First-principles data

Cu7InCr8O32 in P-1; r2SCANh; volume 12.3 Å³ per atom
Ag$_4$Br$_5$Cu in R3m, No. 160; r2SCAN+rVV10; volume 27.6 Å³ per atom
Mg$_3$S$_2$Se in Cc, No. 9; r²SCAN; depth of the self-trapped hole's level 0.90 eV; hole self-trapping energy 0.31 eV
AlMn$_6$Si in C2/m, No. 12, elements: metals; r²SCAN; energy of the cheapest swap of two unlike atoms 0.30 eV